First-principles data

WRh2 (Cmcm) was studied in HSE (remark: doubtful: it includes the strain energy of another functional's geometry), where its formation energy per atom equals -0.28 eV atom⁻¹.

ZrTi$_2$Ag (P4/mmm) was studied in PET-OMAD-S (machine-learned potential), where its formation energy per atom equals 0.03 eV atom⁻¹.

SrPbFeNbO$_6$ (F-43m) was studied in WC (remark: not the ground state; doubtful: it includes the strain energy of another functional's geometry), where its ΔE$_{mix}$ vs. Fm-3m Sr$_2$FeNbO$_6$ and Fm-3m Pb$_2$FeNbO$_6$ equals 29.29 meV atom⁻¹.

Within GGA-PBEsol, MgZn$_6$Se$_5$Te$_2$ (R3m) (remark: doubtful: the gap is so narrow that the bands may be inverted) is found to have a directionally averaged hole effective mass (harmonic mean) of 0.280 m_e.

Within r²SCAN, Ag5Zn (P-6m2) is found to have a mean density of states in a window of roughly ±0.2 eV centred on E$_F$ of 0.279 states/eV per atom, a Drude ħω_p (rms average over x, y and z) of 8.623 eV, an ab-plane unscreened plasma frequency of 8.602 eV, a c-axis Drude plasma frequency of 8.665 eV, a ⟨ρλ⟩ (orientational average) of 9.233 10⁻¹⁶ Ω m² and an in-plane ρλ product of 8.952 10⁻¹⁶ Ω m².

Pt2Cl5F3 (Cm) was studied in TASK (remark: doubtful), where its directionally averaged hole effective mass (harmonic mean) equals 2.391 m_e.

MgHg$_3$SeTe$_2$S (Pm) (fixed MgCd$_3$SeTe$_2$S cell) was studied in r²SCAN, where its calculated bandgap energy equals 0.00 eV.

Within PET-MAD-S 1.6+D3(BJ) (machine-learned potential), Ga$_4$Al$_4$TeSe$_7$ (P3m1) ([11-20] axis strained uniaxially by -2%) (remark: without LO-TO splitting) is found to have a maximum zone-center phonon frequency (no LO-TO splitting) of 443 cm-1.